Computed values

- Ag2CdGeSe4 [P1]: PET-OMat-S (machine-learned potential) cell volume per atom 27.4 Å3/atom
- monoclinic Ta<sub>5</sub>Pt<sub>3</sub>Si<sub>8</sub> [Pm, no. 6], +2.25% biaxial strain in the (001) plane: WC mean density of states in a window of roughly ±0.4 eV centred on E<sub>F</sub> 0.440 states/eV per atom